Computed values

Compound & Functional & Remark & Gibbs adsorption energy within the harmonic approximation at 200 °C and 10 Pa [eV] & Gibbs adsorption energy within the harmonic approximation at 300 °C and 10 Pa [eV] & Gibbs adsorption energy within the harmonic approximation at 400 °C and 10 Pa [eV] \\
\hline
cyclopentadiene (C5H6) on the mixed Al/Sc termination of Al$_3$Sc(111) & r2SCAN+rVV10//rev-vdW-DF2 & the same calculation in rev-vdW-DF2 missed its lab check on binding energies & 0.03 & 0.30 & 0.57 \\
CH3C(CH3)C(CH3)CH3 adsorbed on Ru(0001) & optB88-vdW//rev-vdW-DF2 & the same calculation in rev-vdW-DF2 missed its lab check on binding energies & 0.21 & 0.50 & 0.79 \\
adsorbed AlHCl$_2$ on Al/Ir-terminated IrAl(110) & rev-vdW-DF2 & this method missed its lab check on binding energies; a bond is so stretched that an adsorbate may be little more than its pieces & -1.76 & -1.51 & -1.26 \\
AlH2Br adsorbed on W(110) & optB88-vdW//rev-vdW-DF2 & the same calculation in rev-vdW-DF2 missed its lab check on binding energies; some starts fell apart, so it may be short-lived & -2.01 & -1.75 & -1.50 \\
(CH3)2NNH2(ads) on Mo(110) & r2SCAN+rVV10//rev-vdW-DF2 & the same calculation in rev-vdW-DF2 missed its lab check on binding energies & -0.59 & -0.31 & -0.04 \\
ScI$_3$ adsorbed on the ScSi (010) face terminated by scandium and silicon (c axis shortest, b axis longest) & rev-vdW-DF2 & this method missed its lab check on binding energies & -2.80 & -2.52 & -2.24 \\
MoO$_2$I adsorbate on the silicon-terminated (112) face of tetragonal-phase MoSi$_2$ & RPBE//rev-vdW-DF2 & the same calculation in rev-vdW-DF2 missed its lab check on binding energies; the surface itself rearranges & -2.18 & -1.87 & -1.57 \\
AlHF2 adsorbed on Al-terminated RuAl(100) & optB88-vdW//rev-vdW-DF2 & the same calculation in rev-vdW-DF2 missed its lab check on binding energies & -1.13 & -0.86 & -0.59 \\
adsorbed SiHF$_3$ on Si–Ti-terminated C54-TiSi$_2$(131) (lattice constants ordered a < b < c) & RPBE//rev-vdW-DF2 & the same calculation in rev-vdW-DF2 missed its lab check on binding energies; some starts fell apart, so it may be short-lived & 0.76 & 1.01 & 1.25 \\
SiH3OC(CH3)(CHC(CH3)(O)) adsorbed on Rh(111) & optB88-vdW//rev-vdW-DF2 & the same calculation in rev-vdW-DF2 missed its lab check on binding energies; a lower, chelated state may have been missed; some starts fell apart, so it may be short-lived & -0.44 & -0.14 & 0.15 \\
cyclo[C(CH$_2$CH$_3$)CH$_2$CH$_2$CH$_2$CH](ads) on NiSi(111), Ni/Si-terminated & rev-vdW-DF2 & this method missed its lab check on binding energies & -0.19 & 0.11 & 0.40 \\
Al(CH$_3$)F$_2$ adsorbate on Al-terminated γ-TiAl (110) & rev-vdW-DF2 & this method missed its lab check on binding energies & -0.57 & -0.31 & -0.05 \\